Simulation summary

LAK gives CdZnN12 (No. 1) (remark: doubtful: it includes the strain energy of another functional's geometry) an energy of mixing from ZnN6 and CdN6 in the C2 structure of 11.51 meV/atom.